Calculated properties

cubic O<sub>3</sub>PaRb in Pm-3m, cubic was studied in HSE06, where its calculated least direct gap equals 5.26 eV, its density equals 7.27 g/cm³ and its energy above competing phases equals -154 meV/atom.
trigonal O<sub>6</sub>PbRu<sub>2</sub> in P-31m, trigonal was studied in HSE06, where its calculated least direct gap equals 1.61 eV.
Within HSE06, cubic Au<sub>3</sub>Bi<sub>4</sub>Lu<sub>3</sub> in I-43d, cubic is found to have a calculated least direct gap of 0.86 eV.
monoclinic O<sub>4</sub>ScW in C2/m, monoclinic was studied in HSE06, where its calculated least direct gap equals 2.08 eV.
monoclinic As<sub>7</sub>InSe<sub>12</sub> in Pc, monoclinic was studied in r²SCAN+rVV10, where its calculated least direct gap equals 0.91 eV.
Within HSE06, rhombohedral B<sub>4</sub>CP<sub>4</sub>Si in R3m, rhombohedral is found to have a calculated least direct gap of 3.40 eV.
Measurements on LaB3O6 (C2/c) find a density of 4.219 g/cm³ (single crystal, calculated from X-ray cell). Within HSE06, rhombohedral lanthanum metaborate (LaB<sub>3</sub>O<sub>6</sub>) in R3, rhombohedral is found to have a calculated least direct gap of 7.34 eV, a density of 5.10 g/cm³ and an energy above competing phases of 37 meV/atom.
Within HSE06+D3, rhombohedral Bi<sub>2</sub>SrTe<sub>4</sub> in R-3m, rhombohedral is found to have a calculated least direct gap of 1.24 eV, a density of 7.10 g/cm³ and an energy above competing phases of 56 meV/atom.
In experiments on PtGeSe (Pca21), the density is 10.57 g/cm³ (X-ray density). Within HSE06, PtGeSe in Pca21 is found to have a calculated least direct gap of 1.54 eV, a density of 10.48 g/cm³ and an energy above competing phases of -172 meV/atom.
Within HSE06, rhombohedral Ag<sub>6</sub>As<sub>4</sub>Cd<sub>3</sub>S<sub>3</sub>Se<sub>9</sub> in R3, rhombohedral is found to have a calculated least direct gap of 1.61 eV and a calculated band gap with spin-orbit coupling of 1.56 eV.
tetragonal Ge<sub>2</sub>MnO<sub>6</sub> in P4<sub>2</sub>/mnm, tetragonal was studied in HSE06, where its calculated least direct gap equals 3.20 eV and its calculated band gap with spin-orbit coupling equals 3.00 eV.
Within HSE06, Os2GeSi in P21 is found to have a calculated least direct gap of 1.07 eV.